DFT results

Task: estimate the r2SCAN ΔSCF on r2SCAN+rVV10 geometries result for a surface Ir atom (bonded to 9 Ir, and to Br of the adsorbate; 0.1 Å above the adsorbate-free surface's top heavy atom) beside intact adsorbed HBr on bare Ir(111) surface (adsorption density 0.98 nm⁻²) (remark: at best metastable, as a reacted form is lower).
Answer: Ir 4f7/2 core-electron binding energy (CEBE) from E_F on a scale anchored to one measured line 60.53 eV, Ir 4f7/2 binding energy shift relative to the substrate peak -0.28 eV, initial-state Ir 4f7/2 chemical shift referenced to the substrate signal -0.31 eV and Ir 4f7/2 final-state shift vs. the substrate line 0.03 eV